Computed values

formula & space group & case & theory & result \\
\hline
potassium tantalum bromide K$_{2}$TaBr$_{6}$ & Fm-3m & biaxially strained by +1.5% in the (001) plane & r2SCAN & near-Fermi-level density of states (DOS, window half-width ≈ 0.2 eV) 0.995 states/eV per atom; energy relative to the unstrained structure 0.794 meV atom⁻¹; average in-plane stress (tensile positive) 0.259 GPa \\
intermetallic Ta$_{6}$FeAl$_{2}$ & P-62m & - & r2SCAN & near-Fermi-level density of states (DOS, window half-width ≈ 0.2 eV) 0.608 states/eV per atom \\
intermetallic CrCo$_{4}$Ga$_{3}$ & P4/mmm & at 16 gigapascals & LDA & near-Fermi-level density of states (DOS, window half-width ≈ 0.2 eV) 0.749 states/eV per atom; DOS spin polarization near E$_{F}$ 49.63 %; max. atomic spin moment m$_{s}$ 1.344 μB; E$_{MAE}$ (easy axis > 0) 0.036 meV atom⁻¹; E$_{MCA}$/V (easy axis positive) 0.555 MJ/m³; orbital moment m$_{orb}$ of the most strongly magnetic element 0.005 μB \\
Hf₃SSeTe₄ & P3m1, No. 156 & under an applied pressure of 6 GPa & HSE06+D3(BJ) & near-Fermi-level density of states (DOS, window half-width ≈ 0.2 eV) 0.155 states/eV per atom \\